First-principles data

HSE06 predicts that LaPtPdIn (P6₃mc, hexagonal) has a calculated E_gap of 0.00 eV.

HSE06 predicts that a MoCr₂(10-10) slab (P6₃/mmc, hexagonal) (film thickness 4.1 Å) has a calculated E_gap of 0.00 eV.